{"compound": "AlN (aluminium nitride)", "system": "V_N-Sc_Al associate, charge state 0, total spin 1/2, point group approx. Cs", "method": "DD-PBE0 on HSE06 geometries", "summed spin population Σρ(Al) [electrons]": 0.43, "summed spin population Σρ(N) [electrons]": 0.21, "summed spin population Σρ(Sc) [electrons]": 0.36}